Calculated properties

formula & space group & method & maximum clamped Pockels coefficient r^S [pm/V] & clamped (n³r/ε)_max with ε along the field [pm/V] & maximum clamped electro-optic figure of merit n³r [pm/V] \\
\hline
TlZnF$_{3}$ & #221 & at 0 K, the Pockels tensor & 0.00 & 0.00 & 0.00 \\